Simulation summary

* β-silicon nitride (P6₃/m), phosphorus incorporated on the silicon sublattice neighboring phosphorus incorporated on the silicon sublattice, charge -1, spin 1/2, about C1 symmetry, nucleus: P with 4 N at 1.54 to 1.70 Å, part of the defect, 4.57 Å from the atom with the most spin: r²SCAN on HSE06 geometries (remark: this charge is never the stable one; the isotropic part lacks core polarization) isotropic hfcc a(³¹P) -0.21 MHz, dipolar ³¹P hyperfine coupling T (A∥ = A_iso + 2T) 0.27 MHz
* α-quartz SiO2 (P3221), P on Si's site next to interstitial F, charge +1, spin 1/2, about C1 symmetry, nucleus: P with 4 O at 1.51 to 1.53 Å, part of the defect, 6.15 Å from the atom with the most spin: r²SCAN on HSE06 geometries (remark: HSE06, which gave the structure, may spread the hole too far; the isotropic part lacks core polarization) isotropic hfcc a(³¹P) -0.10 MHz, dipolar ³¹P hyperfine coupling T (A∥ = A_iso + 2T) 0.17 MHz
* zinc-blende InP (F-43m), vacancy of In next to a vacancy of P, charge +1, spin 1/2, about Cs symmetry, nucleus: P with 4 In at 2.55 to 2.57 Å, 4.07 Å from the atom with the most spin: DD-PBE0 on HSE06 geometries (remark: the isotropic part lacks core polarization) isotropic hfcc a(³¹P) 22.4 MHz, dipolar ³¹P hyperfine coupling T (A∥ = A_iso + 2T) 16.5 MHz
* zinc-blende GaP (F-43m), vacancy of Ga next to a vacancy of P, charge +1, spin 1/2, about Cs symmetry, nucleus: P with 3 Ga at 2.31 to 2.34 Å, 3.6 Å from the atom with the most spin, mean of 2 alike: HSE06 hybrid DFT (remark: the isotropic part lacks core polarization) isotropic hfcc a(³¹P) 130 MHz, dipolar ³¹P hyperfine coupling T (A∥ = A_iso + 2T) 18.3 MHz
* monoclinic hafnium oxide (P2₁/c), phosphorus incorporated on the oxygen sublattice, charge +2, spin 1/2, on the O site with 3 Hf at a mean 2.08 Å, about C1 symmetry, nucleus: P with 1 O at 1.69 Å and 3 Hf at 2.50 to 2.82 Å, part of the defect and with the most spin: PBEsol on HSE06 geometries (remark: this charge is never the stable one; the isotropic part lacks core polarization; in a test radical the isotropic part was over 25% off the all-electron value) isotropic hfcc a(³¹P) 246 MHz, dipolar ³¹P hyperfine coupling T (A∥ = A_iso + 2T) 206 MHz
* 4H-silicon carbide, missing silicon atom neighboring phosphorus incorporated on the silicon sublattice, 4H polytype, charge -2, spin 1/2, on the hexagonal site of Si and the quasi-cubic site of Si, about C1 symmetry, nucleus: P with 4 C at 1.70 to 1.85 Å, part of the defect, 3.73 Å from the atom with the most spin: HSE06 hybrid DFT (remark: the isotropic part lacks core polarization) isotropic hfcc a(³¹P) -4.07 MHz, dipolar ³¹P hyperfine coupling T (A∥ = A_iso + 2T) 0.52 MHz